Formula  Method  Remark  Result
Σ9 (110)/(-7-78)[1-10] asymmetric tilt grain boundary in bcc Ta  LAK + Landauer transport  the same calculation in r2SCAN missed its lab check; may depend on the cell's size  RA product 1.29 fΩ m²; mean electron reflectance with the (110) grain as the incident side 67.7 %; mean electron reflectance with the (-7-78) grain as the incident side 67.8 %; Landauer G/A 0.5257 ×10¹⁵ S/m²
the (11-25) twin boundary in WC-type WC  r2SCAN + Landauer transport  this method missed its lab check on pure metals' clean boundaries  RA product 6.72 fΩ m²; average electron reflection coefficient 62.4 %; Landauer G/A 0.09277 ×10¹⁵ S/m²